DFT results

r²SCAN, against HSE06's band edges gives a vanadium-for-Bi substitution in Ta$_{3}$Bi$_{7}$O$_{18}$ (space group C2/m) a defect donor level below the conduction band edge of 1.14 eV, an acceptor energy level E$_{A}$ measured from the top of the valence band of 2.40 eV and an energy separation between the deepest defect level and the nearest band edge of 1.62 eV.